Calculated properties

| Formula | Symmetry | Functional | Electron work function [eV] |
|---|---|---|---|
| MgZn2-type Ni₃SiW₂ (112̄2) surface | - | DFT-r2SCAN | 4.60 |
| HfN₅Sc₄ (010) surface | Immm | DFT-PBEsol | 2.60 |